First-principles data

CaPd₂Sn intermetallic, (100) slab, roughly 8 angstroms thick, using the ordered phase's crystallographic axes, outermost tin atoms replaced by aluminum / r2SCAN / electron work function: 2.8 eV
Hf3Ta2NbN6 (P3m1) / HSE06 / D(E) averaged from about 0.4 eV below to about 0.4 eV above E_F: 0.227 states/eV per atom
Nb₃S₄ (niobium sulfide) (P6₃/m) / GFN1-xTB (tight binding) / D(E) averaged from about 0.4 eV below to about 0.4 eV above E_F: 0.953 states/eV per atom
V₈Rh intermetallic (I4/mmm), neutral missing vanadium atom (next to 8 V), in the rhodium-rich limit, using a cell of 27 atoms / vdW-DF3-opt2 (remark: doubtful: it includes the strain energy of another functional's geometry) / defect formation enthalpy ΔH_f: 2.7 eV
HgSnAs₂ (mercury tin arsenide) (I4̄2d) / HSE06 / calculated electronic gap between occupied and empty levels: 0.021 eV
HfCu₂ intermetallic (P6/mmm), (101̄1) facet, film thickness 6.7 Å / r²SCAN+SOC (remark: doubtful: it includes the strain energy of another functional's geometry) / γ_surf: 1.8 J/m²
Mn8InCo15Si8 (F-43m) / r2SCAN / D(E) averaged from about 0.4 eV below to about 0.4 eV above E_F: 0.286 states/eV per atom / DOS spin polarization near E_F: 47.53 % / maximum site-projected spin moment: 3.340 μB
Ag7Cu3 (P4/mmm) / EAM (force field) / wavenumber of the lowest-lying optical phonon at the Brillouin zone centre (negative if imaginary): 39.26 cm-1
Fe6CoPt (Pmmm), Al substituting for Co, 1 in 4 / PBEsol / substitution energy: -0.4 eV
In6NPSb4 (Pmm2), neutral In vacancy (next to 1 N), 24-atom cell, from the pure elements / r2SCAN / defect formation enthalpy ΔH_f: 3.1 eV
AlB2P2As, (100) film, about 9 Å thick (on the ordered crystal's own axes) / HISS (remark: doubtful: the gap is so narrow that the bands may be crossed or inverted) / calculated smallest valence-to-conduction band gap at the same k-point: 1.192 eV
Ba₂Pt₄Ga₃Sb (barium platinum gallium antimonide) (C222), silver substituting for platinum (site 1 of 3), sublattice concentration 1/12 / HSE06 / D(E) averaged from about 0.4 eV below to about 0.4 eV above E_F: 0.316 states/eV per atom